Task: estimate the r2SCAN result for BaCuSi (P6_3/mmc).
Answer: intrinsic resistivity at 300 K 28.1 micro-ohm cm

Task: estimate the LDA result for Ru2CuAg (Pmmm).
Answer: electronic density of states near the Fermi level (within about 0.2 eV) 1.239 states/eV per atom and mean magnitude of the group velocity on the Fermi surface 3.321 10⁵ m/s

Task: estimate the HSE06 result for wurtzite GaN (P63mc).
Answer: calculated electronic band gap 3.24 eV
In the lab, GaN (P63mc) shows a band gap of 3.39 eV (2H, direct).

Q: What does RPA@r2SCAN give for Ti2GeC (R3m)?
A: The formation enthalpy is -0.78 eV/atom.

Q: What does optB88-vdW give for ordered Ga0.5Al0.5N (P4/mmm) (under 12 GPa pressure)?
A: The calculated smallest direct gap is 2.144 eV.

Q: What does evGW0@r2SCAN give for Ca4Cd2SbAsBi2 (Cm) (fixed Ca4Zn2SbAsBi2 cell)?
A: The calculated smallest direct gap is 1.026 eV.

Q: What does ωB97X give for SrAl2Te4 (I422)?
A: The calculated smallest direct gap is 6.606 eV.

Task: estimate the DD-RSH-CAM result for Rb3CuI2 (Immm) ((001) biaxial strain, ε∥ = +1.5%, ε⊥ = 0).
Answer: calculated electronic band gap 3.68 eV

Task: estimate the BLYP result for rocksalt indium monotelluride (uniaxial strain ∥ [111]: -3%) (remark: without LO-TO splitting).
Answer: maximum zone-center phonon frequency (no LO-TO splitting) 61 1/cm

Task: estimate the MACE-MPA-0 (machine-learned potential) result for Ta2SiC (P6_3/mmc).
Answer: formation enthalpy -0.55 eV/atom

Task: estimate the mBEEF result for Hf2ZrWN4 (P3m1).
Answer: formation enthalpy -1.27 eV/atom

Q: What does PBEsol give for InB2AsSb2 (P3m1) (remark: without LO-TO splitting)?
A: The maximum zone-center phonon frequency (no LO-TO splitting) is 616 1/cm.